crystal	symmetry	case	theory	remark	result
HfO2	Pca21	La on Hf's site next to Si on Hf's site	HSE06	some electrons of La_Hf–Si_Hf(-3) may be the host's own	μ_spin(q = -3) 0 μ_B
monoclinic ZrO2	P21/c	N on O's site next to interstitial H	HSE06	N_O–H_i(+6) may not be converged	μ_spin(q = +6) 0 μ_B
corundum (alumina)	-	Cl-Si pair (Cl_O–Si_Al)	HSE06	-	μ_spin(q = +2) 0 μ_B; μ_spin(q = 0) 0 μ_B; μ_spin(q = -1) 1 μ_B